{"compound": "GaAlSb2", "space_group": "P-4m2", "system": "K on Ga's site, an ordered alloy", "method": "r²SCAN+rVV10", "Bader charge on K for defect charge state q = 0 [e]": 0.73, "Bader charge on K for defect charge state q = -2 [e]": 0.72}